DFT results

Sn₂Pt₉Sb (#123), neutral N interstitial (Nᵢ), 24-site supercell by r2SCAN meta-GGA -> displacement d_max of the most displaced host atom 0.410 Å
Sn₃Ge₂S₅Se₅ (#8), isolated sheet, thickness 1 layer by r²SCAN+D3(BJ) -> formation energy per atom -0.31 eV per atom
AuNaO₂ (#11), neutral native Au interstitial (Auᵢ), 32-atom supercell, elemental reference states by GGA-PBEsol -> formation energy 2.60 eV
FeRu₂V₅(100) slab (#139), thickness t = 8.3 Å by GGA-PBEsol -> surface formation energy 3.05 J/m²